Simulation summary

1. aqueous conversion of [Ce(C2F3O2)(H2O)8]²⁺ (tricapped trigonal prismatic, doublet, ligand bound by 1 carboxyl O) to [Ce(C2F3O2)(H2O)6]²⁺ (square antiprismatic, doublet, ligand bound by 2 carboxyl O), balanced by liquid water; ligand, in any protonation state: trifluoroacetate: r2SCAN-D4/SMD//B3LYP-D4 with no outer waters (remark: not checked against measurements; Ce's f orbital was held fixed, which can move it by several kJ/mol) standard free energy change ΔG° at 25 °C 14.9 kJ mol⁻¹
2. aqueous conversion of [Y(NO3)(OH)(H2O)5]⁺ (distorted dodecahedral, singlet, ligand bound by 2 O) to [Y(NO3)(OH)(H2O)4]⁺ (pentagonal bipyramidal, singlet, ligand bound by 2 O), balanced by liquid water; ligand, in any protonation state: nitrate: LC-ωPBE-D3(BJ)/SMD//B3LYP-D4 with no outer waters (remark: not checked against measurements) standard free energy change ΔG° at 25 °C -2.6 kJ mol⁻¹
3. aqueous conversion of [Mn(H3SiO4)2(H2O)4] (octahedral, sextet, ligand bound by 2 O, protonated at O ×6) to [Mn(H3SiO4)2(H2O)2] (tetrahedral, sextet, ligand bound by 2 O, protonated at O ×6), balanced by liquid water; ligand, in any protonation state: silicate: LC-ωPBE-D3(BJ)/SMD//B3LYP-D4 with no outer waters (remark: not checked against measurements) standard free energy change ΔG° at 25 °C 1.9 kJ mol⁻¹
4. the aqueous conversion of [TeO3]²⁻ (trigonal pyramidal, singlet) to [TeO2(OH)2]²⁻ (seesaw, singlet), balanced by liquid water: r2SCAN-D4/SMD//B3LYP-D4 with no outer waters (remark: not checked against measurements) standard free energy change ΔG° at 25 °C 9.1 kJ mol⁻¹
5. the aqueous conversion of [Ti(C5H7O2)2(H2O)2]²⁺ (octahedral, singlet, ligand bound by 4 carbonyl O) to [Ti(C5H7O2)2(H2O)3]²⁺ (capped trigonal prismatic, singlet, ligand bound by 4 carbonyl O), balanced by liquid water; ligand, in any protonation state: acetylacetonate: r2SCAN-D4/SMD//B3LYP-D4 with no outer waters (remark: not checked against measurements) standard free energy change ΔG° at 25 °C 14.0 kJ mol⁻¹
6. aqueous conversion of [VOF(OH)(H2O)3] (octahedral, doublet) to [VOF(OH)(H2O)2] (trigonal bipyramidal, doublet), atom balance closed with H2O(liq): ωB97M-V/SMD//B3LYP-D4 with 12 explicit outer waters and a learned potential's vibrations (remark: not checked against measurements; unsure by about 10 kJ/mol; a structure keeps a stray imaginary mode) standard free energy change ΔG° at 25 °C 4.0 kJ mol⁻¹
7. the aqueous conversion of [Sr(C4H5O6)(H2O)7]⁺ (dodecahedral, singlet, ligand bound by 1 carboxyl O, protonated at alcohol O ×2 and carboxyl O) to [Sr(C4H5O6)(H2O)5]⁺ (dodecahedral, singlet, ligand bound by 2 alcohol OH and 1 carboxyl O, protonated at carboxyl O and coordinated alcohol O ×2), balanced by liquid water; ligand, in any protonation state: L-tartrate: PBE0-D3(BJ)/SMD//B3LYP-D4 with no outer waters (remark: not checked against measurements) standard free energy change ΔG° at 25 °C 9.2 kJ mol⁻¹
8. aqueous conversion of [Ta(C5H8NO4)(OH)4(H2O)] (octahedral, singlet, ligand bound by 1 carboxyl O, protonated at amine N) to [Ta(C5H8NO4)(OH)4] (octahedral, singlet, ligand bound by 2 carboxyl O, protonated at amine N), balanced by liquid water; ligand, in any protonation state: L-glutamate: LC-ωPBE-D3(BJ)/SMD//B3LYP-D4 with no outer waters (remark: not checked against measurements) standard free energy change ΔG° at 25 °C -19.5 kJ mol⁻¹
9. the aqueous conversion of [Ce(C2HO4)(H2O)8]³⁺ (capped square antiprismatic, singlet, ligand bound by 1 carboxyl O, protonated at carboxyl O) to [Ce(C2HO4)(H2O)7]³⁺ (capped square antiprismatic, singlet, ligand bound by 2 carboxyl O, protonated at carboxyl O), balanced by liquid water; ligand, in any protonation state: oxalate: r2SCAN-D4/SMD//B3LYP-D4 with no outer waters (remark: not checked against measurements) standard free energy change ΔG° at 25 °C -18.9 kJ mol⁻¹
10. aqueous conversion of [Cd(SO4)2(H2O)4]²⁻ (octahedral, singlet, ligand bound by 2 sulfuryl O) to [Cd(SO4)2(H2O)3]²⁻ (octahedral, singlet, ligand bound by 3 sulfuryl O), balanced by liquid water; ligand, in any protonation state: sulfate: LC-ωPBE-D3(BJ)/SMD//B3LYP-D4 with no outer waters (remark: not checked against measurements) standard free energy change ΔG° at 25 °C 5.4 kJ mol⁻¹
11. aqueous conversion of [Ti(C2H8O7P2)(OH)2(H2O)2]²⁺ (octahedral, singlet, ligand bound by 2 phosphoryl O, protonated at alcohol O and phosphoryl O ×4) to [Ti(C2H7O7P2)(OH)(H2O)3]²⁺ (octahedral, singlet, ligand bound by 2 phosphoryl O, protonated at alcohol O and phosphoryl O ×3), balanced by liquid water; ligand, in any protonation state: 1-hydroxyethane-1,1-diphosphonate: ωB97M-V/SMD//B3LYP-D4 with 12 explicit outer waters and a learned potential's vibrations (remark: not checked against measurements; unsure by about 10 kJ/mol; a species often fell apart among outer waters) standard free energy change ΔG° at 25 °C 16.0 kJ mol⁻¹
12. aqueous conversion of [ReO3(C6H5O2)(H2O)] (distorted octahedral, singlet, ligand bound by 1 phenolic O and 1 phenolic OH, protonated at coordinated phenolic O) to [ReO3(C6H5O2)] (trigonal bipyramidal, singlet, ligand bound by 1 phenolic O and 1 phenolic OH, protonated at coordinated phenolic O), balanced by liquid water; ligand, in any protonation state: catecholate: r2SCAN-D4/SMD//B3LYP-D4 with no outer waters (remark: not checked against measurements) standard free energy change ΔG° at 25 °C 1.1 kJ mol⁻¹
13. aqueous conversion of [Bi(C2H4NO2)2(H2O)4]⁺ (square antiprismatic, singlet, ligand bound by 2 amine N and 2 carboxyl O) to [Bi(C2H4NO2)(C2H5NO2)(OH)(H2O)4]⁺ (dodecahedral, singlet, ligand bound by 1 amine N and 2 carboxyl O, protonated at amine N), balanced by liquid water; ligand, in any protonation state: glycinate: ωB97M-V/SMD//B3LYP-D4 with 12 explicit outer waters and a learned potential's vibrations (remark: not checked against measurements; unsure by about 10 kJ/mol) standard free energy change ΔG° at 25 °C 32.0 kJ mol⁻¹
14. aqueous conversion of [Zr(C2H4NO2)(C2H5NO2)(OH)(H2O)3]²⁺ (pentagonal bipyramidal, singlet, ligand bound by 1 amine N and 2 carboxyl O, protonated at amine N) to [Zr(C2H5NO2)2(OH)2(H2O)3]²⁺ (pentagonal bipyramidal, singlet, ligand bound by 2 carboxyl O, protonated at amine N ×2), balanced by liquid water; ligand, in any protonation state: glycinate: PBE0-D3(BJ)/SMD//B3LYP-D4 with no outer waters (remark: not checked against measurements) standard free energy change ΔG° at 25 °C 28.8 kJ mol⁻¹
15. aqueous conversion of [Ag(C2HO4)(H2O)2] (distorted T-shaped, singlet, ligand bound by 1 carboxyl O, protonated at carboxyl O) to [Ag(C2HO4)(H2O)] (T-shaped, singlet, ligand bound by 2 carboxyl O, protonated at carboxyl O), balanced by liquid water; ligand, in any protonation state: oxalate: LC-ωPBE-D3(BJ)/SMD//B3LYP-D4 with no outer waters (remark: not checked against measurements) standard free energy change ΔG° at 25 °C -7.8 kJ mol⁻¹
16. aqueous conversion of [Cu(NH3)4(H2O)]³⁺ (square pyramidal, singlet) to [Cu(NH3)4(H2O)2]³⁺ (octahedral, triplet), atom balance closed with H2O(liq): r2SCAN-D4/SMD//B3LYP-D4 with no outer waters (remark: not checked against measurements) standard free energy change ΔG° at 25 °C 11.5 kJ mol⁻¹
17. the aqueous conversion of [Hf(C6H6NO6)(OH)(H2O)3] (dodecahedral, singlet, ligand bound by 1 amine N and 3 carboxyl O) to [Hf(C6H6NO6)(OH)(H2O)] (octahedral, singlet, ligand bound by 1 amine N and 3 carboxyl O), balanced by liquid water; ligand, in any protonation state: nitrilotriacetate: ωB97M-V/SMD//B3LYP-D4 with no outer waters (remark: not checked against measurements) standard free energy change ΔG° at 25 °C 20.7 kJ mol⁻¹
18. the aqueous conversion of [Zn(C7H3NO4)(H2O)4] (octahedral, singlet, ligand bound by 1 carboxyl O and 1 ring N) to [Zn(C7H3NO4)(H2O)2] (trigonal bipyramidal, singlet, ligand bound by 2 carboxyl O and 1 ring N), balanced by liquid water; ligand, in any protonation state: dipicolinate: ωB97M-V/SMD//B3LYP-D4 with no outer waters (remark: not checked against measurements) standard free energy change ΔG° at 25 °C -18.6 kJ mol⁻¹
19. the aqueous conversion of [WF(OH)4(H2O)]⁻ (octahedral, triplet) to [WOF(OH)2]⁻ (square planar, singlet), balanced by liquid water: LC-ωPBE-D3(BJ)/SMD//B3LYP-D4 with no outer waters (remark: not checked against measurements) standard free energy change ΔG° at 25 °C 32.9 kJ mol⁻¹
20. aqueous conversion of [Zn(C3H4N2)2(OH)(H2O)]⁺ (distorted tetrahedral, singlet, ligand bound by 2 ring N, protonated at ring N ×2) to [Zn(C3H4N2)2(OH)(H2O)2]⁺ (trigonal bipyramidal, singlet, ligand bound by 2 ring N, protonated at ring N ×2), balanced by liquid water; ligand, in any protonation state: imidazole: PBE0-D3(BJ)/SMD//B3LYP-D4 with no outer waters (remark: not checked against measurements) standard free energy change ΔG° at 25 °C 16.1 kJ mol⁻¹
21. aqueous conversion of [Mn(C2H4NO2)2(H2O)2] (distorted octahedral, sextet, ligand bound by 2 amine N and 2 carboxyl O) to [Mn(C2H4NO2)2(H2O)3] (octahedral, sextet, ligand bound by 1 amine N and 2 carboxyl O), balanced by liquid water; ligand, in any protonation state: glycinate: LC-ωPBE-D3(BJ)/SMD//B3LYP-D4 with no outer waters (remark: not checked against measurements) standard free energy change ΔG° at 25 °C 24.4 kJ mol⁻¹
22. aqueous conversion of [Ce(CH4N2O)(H2O)7]³⁺ (dodecahedral, doublet, ligand bound by 1 carbonyl O) to [Ce(CH4N2O)(H2O)8]³⁺ (capped square antiprismatic, doublet, ligand bound by 1 carbonyl O), balanced by liquid water; ligand, in any protonation state: urea: PBE0-D3(BJ)/SMD//B3LYP-D4 with no outer waters (remark: not checked against measurements) standard free energy change ΔG° at 25 °C 3.8 kJ mol⁻¹
23. aqueous conversion of [WO2(C6H5O3)(OH)2]⁻ (distorted octahedral, singlet, ligand bound by 1 carbonyl O and 1 phenolic O) to [WO3(C6H5O3)]⁻ (trigonal bipyramidal, singlet, ligand bound by 1 carbonyl O and 1 phenolic O), balanced by liquid water; ligand, in any protonation state: maltolate: PBE0-D3(BJ)/SMD//B3LYP-D4 with no outer waters (remark: not checked against measurements) standard free energy change ΔG° at 25 °C -0.5 kJ mol⁻¹
24. the aqueous conversion of [Cu(NH3)3(H2O)3]³⁺ (octahedral, singlet) to [Cu(NH3)3(H2O)3]³⁺ (octahedral, triplet): PBE0-D3(BJ)/SMD//B3LYP-D4 with no outer waters (remark: not checked against measurements) standard free energy change ΔG° at 25 °C -0.2 kJ mol⁻¹